DFT results

Q: What does HSE06 hybrid DFT give for Al3 Cd3 O1 S2 Sb3 [Cm]?
A: The average volume per atom is 25.6 Å^3/atom.